{"compound": "PtBr2ClI", "space_group": "C2/m", "method": "rev-vdW-DF2", "B_0 [GPa]": 25}